formula	space group	system	method	atomic volume [Å3/atom]
Sb3Se2	R-3m	-2.4% biaxial strain in the (0001) plane	PBEsol	26.4
LiVTe₂	P6₃/mmc, hexagonal	-	PBEsol	20.8
W₄TiC₅	Amm2, orthorhombic	-	LDA	10.2
TaRhNi2	P4/mmm	-	PBEsol	12.7